Calculated properties

Crystal  Space group  Theory  Result
PdTeCl  C2/m  r2SCAN+rVV10  density 5.50 g/cm³; energy above competing phases 67 meV/atom; cohesive energy 3.27 eV/atom
Y$_{2}$MnFeO$_{6}$  P2$_{1}$/c  r2SCAN+U  density 5.65 g/cm³
K$_{2}$B$_{3}$O$_{4}$F(BF$_{4}$)$_{2}$  P1  DFT (PBE)  density 2.05 g/cm³; energy above competing phases 18 meV/atom; cohesive energy 5.57 eV/atom
Ba$_{2}$Cr$_{3}$CoAs$_{4}$  C2/m  DFT (r2SCAN)  net moment 0.00 μB per atom